First-principles data

According to r2SCAN+rVV10//rev-vdW-DF2, the reaction Ti(CH3)2Cp2* + H* → Ti(CH3)Cp2* + CH4* on Si-terminated C49-TiSi2(021) (axes a < c < b) (remark: this method puts whole depositions too far uphill) has a ΔE of reaction with adsorbates at infinite separation of -0.11 eV. At the HSE06-D3(BJ)//r2SCAN+rVV10 level, the reaction O-H* + Ta(NMe2)5 → O-Ta(NMe2)4* + HNMe2 (first ligand exchange) on hydroxylated anatase TiO2(001) with 4.7 terminal OH/nm² (A = 1.28 nm² per surface cell) (remark: not checked against measurements) shows a ΔE_rxn from the separated reactants to the separated products of -1.26 eV, an E(separated products, best site found) − E(separated reactants) of -1.77 eV, an E_rxn with the gaseous product still adsorbed, relative to the separated reactants of -1.98 eV and an energy of desorption of the gaseous product of 0.72 eV.